Simulation summary

When KRaYB$_6$O$_{12}$ [R3] is calculated with r²SCAN shifted to the HSE06 gap, the n$_o$(589 nm) is 1.66 and the RI at 589 nm (along c) is 1.58.

We ran r²SCAN on Hf2FeNi9 [P4/mmm] and found that its average volume of hafnium atoms by Bader partitioning is 11.9 Å3, its average volume of iron atoms by Bader partitioning is 10.3 Å3 and its average volume of nickel atoms by Bader partitioning is 12.3 Å3.